DFT results

hybrid DFT (HSE06) gives a (100)-oriented surface of triclinic Be8Na6O11 (space group P-1, #2) (outermost layer 2 Be, subsurface Be, from the bulk band edges) an EA of 0.62 eV.
DFT (r2SCAN) gives a (001)-oriented surface of monoclinic SnAu3P7 (space group P2_1/m, #11) (outermost layer 3 Au, subsurface 3 P, from the bulk band edges) an EA of 4.46 eV.
hybrid DFT (HSE06) gives a (101)-oriented surface of monoclinic Sr5SeS4 (space group C2/m, #12) (outermost layer Sr5SeS4, subsurface Sr5SeS4, from the bulk band edges) an EA of 1.80 eV.
hybrid DFT (HSE06) gives the (11-20) surface of Al4SiC4 (space group P63mc) (ending in Al4SiC4 over Al4SiC4, from the bulk band edges) an EA of 3.07 eV.
hybrid DFT (HSE06) gives a (10-12)-oriented surface of trigonal Cu2CaS2 (space group P-3m1, #164) (outermost layer S, subsurface Cu, from the bulk band edges) an EA of 2.49 eV.
hybrid DFT (HSE06) predicts that a (010)-oriented surface of monoclinic BaMo2P4O14 (space group C2/c, #15) (outermost layer 2 O (out of 6 O), subsurface half a plane of Ba, 2 P, 4 O (out of 6 O) and 2 O, from the bulk band edges) has an EA of 1.32 eV.
r2SCAN+rVV10 predicts that a (001)-oriented surface of orthorhombic CdTlBr3 (space group Pnma, #62) (outermost layer Br, subsurface Tl, from the bulk band edges) has an EA of 3.21 eV.
hybrid DFT (HSE06) predicts that a (101)-oriented surface of tetragonal Mg2SmH7 (space group P4_12_12, #92) (outermost layer H, subsurface 2 H, from the bulk band edges) (remark: 4f levels left out) has an EA of 2.78 eV.
hybrid DFT (HSE06) predicts that a (100)-oriented surface of monoclinic Ca2O5S (space group C2/m, #12) (outermost layer O, subsurface 2 O, S, O, Ca and Ca, from the bulk band edges) has an EA of 3.00 eV.
r2SCAN+U gives the (101) surface of Ti2O3 (space group Immm) (ending in Ti over O, from the bulk band edges) an EA of 2.03 eV.
DFT (r2SCAN) predicts that a (001)-oriented surface of triclinic SrSe2O5 (space group P-1, #2) (outermost layer O, subsurface Se, from the bulk band edges) has an EA of 3.14 eV.
hybrid DFT (HSE06) gives the (101) surface of BaCaSi (space group Pnma) (ending in Ba over Si, Ba and Ca, from the bulk band edges) an EA of 1.91 eV.
DFT (r2SCAN) predicts that a (110)-oriented surface of orthorhombic NbTa2O7F (space group Cmmm, #65) (outermost layer half a plane of F, subsurface O, from the bulk band edges) has an EA of 5.56 eV.
DFT (r2SCAN) gives a (001)-oriented surface of double perovskite RuNiLa2O6 (outermost layer 2 O, subsurface NiRu, from the bulk band edges) an EA of 4.56 eV.
r2SCAN+rVV10 predicts that the (001) surface of LiBH4·H2O (space group P21/c) (ending in O over H, from the bulk band edges) has an EA of 0.94 eV.
hybrid DFT (HSE06) gives the (110) surface of CuFeCr4S8 (space group F-43m) (ending in half a plane of Cr2S4 over CuFeCr2S4, from the bulk band edges) an EA of 5.06 eV.
hybrid DFT (HSE06) gives the (101) surface of BaZnS2 (space group Pnma) (ending in Zn over Ba, from the bulk band edges) an EA of 2.48 eV.
r2SCAN+rVV10 gives a (001)-oriented surface of triclinic Sb2S6O21 (space group P-1, #2) (outermost layer O, subsurface O and S, from the bulk band edges) an EA of 4.16 eV.
r2SCAN+rVV10 gives a (001)-oriented surface of tetragonal BeSiSb2 (space group I-42d, #122) (outermost layer half a plane of BeSi, subsurface 2 Sb, from the bulk band edges) an EA of 4.11 eV.
r2SCAN+rVV10 predicts that the (10-10) surface of MgZnSe2 (space group P3m1) (ending in MgSe over ZnSe, from the bulk band edges) has an EA of 3.65 eV.
hybrid DFT (HSE06) predicts that a (210)-oriented surface of cubic ZnCd7Te8 (space group F-43m, #216) (outermost layer 2 Te (out of 3 Te), subsurface Cd3Zn, from the bulk band edges) has an EA of 4.49 eV.
hybrid DFT (HSE06) predicts that a (101)-oriented surface of orthorhombic InMgBr3 (space group Pnma, #62) (outermost layer In, subsurface Br, In, 2 Br and Mg, from the bulk band edges) has an EA of 2.65 eV.
hybrid DFT (HSE06) predicts that the (112) surface of C10H20CaN2O8S2 (space group P-1) (ending in O over H, from the bulk band edges) has an EA of 1.01 eV.
r2SCAN+rVV10 predicts that a (10-13)-oriented surface of trigonal InGeTe3 (space group P-31m, #162) (outermost layer Te, subsurface Te, half a plane of Ge, Te, In, Te and Te, from the bulk band edges) has an EA of 4.71 eV.
hybrid DFT (HSE06) gives a (001)-oriented surface of monoclinic AlPO4·2H2O (space group P2_1/c, #14) (outermost layer half a plane of H, subsurface O, H, O, O, PH, AlO, O, H, O and OH, from the bulk band edges) an EA of 1.43 eV.
hybrid DFT (HSE06) predicts that a (010)-oriented surface of orthorhombic InBiO3 (space group Pnma, #62) (outermost layer half a plane of BiO, subsurface O, from the bulk band edges) has an EA of 1.82 eV.
r2SCAN+rVV10 gives a (10-11)-oriented surface of rhombohedral SnPbTe2 (space group R-3m, #166) (outermost layer half a plane of Sn, subsurface Te, from the bulk band edges) an EA of 3.86 eV.
hybrid DFT (HSE06) predicts that a (101)-oriented surface of tetragonal CuLaOS (space group P4/nmm, #129) (outermost layer S, subsurface CuO, from the bulk band edges) has an EA of 2.18 eV.
r2SCAN+rVV10 gives a (110)-oriented surface of monoclinic In2Ag2TeSe3 (space group C2, #5) (outermost layer Te, subsurface In, from the bulk band edges) an EA of 4.97 eV.
r2SCAN+rVV10 gives a (010)-oriented surface of triclinic C14H18Cu2N2O14 (space group P-1, #2) (outermost layer half a plane of H, subsurface HO (out of HO2N), CuO (out of CuCHO), O, HO, O (out of HO) and 2 C, from the bulk band edges) an EA of 4.93 eV.
hybrid DFT (HSE06) gives a (0001)-oriented surface of hexagonal Nb2Cs3Br9 (space group P6_3/mmc, #194) (outermost layer Cs, subsurface 3 Br, from the bulk band edges) an EA of 3.55 eV.
hybrid DFT (HSE06) predicts that the (010) surface of C15H16AgN3O3S (space group P-1) (ending in H (out of 3 H) over H, half a plane of C, C, 2 H, H, C, 2 H (out of 3 H) and C, from the bulk band edges) has an EA of 1.15 eV.